Simulation summary

Pd$_3$S(001) [Cmcm]/PrBr$_3$(10-10) [P6$_3$/m]
functional: r2SCAN+rVV10
remark: this method failed a lab check: work of separation
work of interfacial separation: 0.703 J m-2

PtSeTe on HfS2
functional: r2SCAN+rVV10
remark: unreliable, as it has next to no gap
binding energy E$_b$: 14.4 meV/Å^2
d$_{int}$: 3.54 Å
interface dipole potential step: -0.193 eV

Fm-3m Rb2O(111) on P63/mmc MoTe2(0001), fit 2
functional: r2SCAN+rVV10 with HSE06 band edges
valence band offset E$_v$(Rb$_2$O) − E$_v$(MoTe$_2$): 0.270 eV
conduction band offset E$_c$(Rb$_2$O) − E$_c$(MoTe$_2$): 1.81 eV

LaCuOS(001) [P4/nmm] covered by PbSe(100) [Fm-3m]
functional: r2SCAN+rVV10 with HSE06 band edges
valence band offset E$_v$(PbSe) − E$_v$(LaCuOS): 0.169 eV
conduction band offset E$_c$(PbSe) − E$_c$(LaCuOS): -2.38 eV

Ti(10-10) [P6$_3$/mmc]/YH$_2$(111) [Fm-3m]
functional: r2SCAN+rVV10
work of interfacial separation: 2.25 J m-2
minimum distance across the interface d$_{min}$: 1.90 Å
contact potential V$_c$: 0.966 eV

GeBi2Te4 on In2Se3-down
functional: r2SCAN+rVV10 with HSE06 band edges
conduction band offset E$_c$(GeBi$_2$Te$_4$) − E$_c$(In$_2$Se$_3$-down): -0.712 eV

Na(110) [Im-3m]/Ti$_9$Se$_2$(100) [Pbam], coincidence cell 3
functional: r2SCAN+rVV10
work of interfacial separation: 1.24 J m-2
minimum distance across the interface d$_{min}$: 3.06 Å
contact potential V$_c$: -0.948 eV

LaCuO$_2$(01-12) [R-3m]/WS$_2$(0001) [P6$_3$/mmc]
functional: r2SCAN+rVV10
work of interfacial separation: 0.427 J m-2
minimum distance across the interface d$_{min}$: 2.98 Å
interfacial dipole energy: -0.313 eV